Simulation summary

Q: What does PBEsol on r²SCAN+rVV10 geometries give for a rutile cell of 8 TiO2 formula units with substitution of 1 P for Ti and 1 N for O (lowest-energy arrangement identified, zero stress, space group P1, ideal rutile cell setting with a ≤ b) (remark: not checked against measurements)?
A: The mean Born effective charge of P along a is 4.23 e, the mean Born effective charge of P along b is 4.33 e, the mean Born effective charge of P along c is 4.92 e, the mean Born effective charge of Ti along a is 5.30 e, the mean Born effective charge of Ti along b is 5.74 e and the mean Born effective charge of Ti along c is 7.12 e.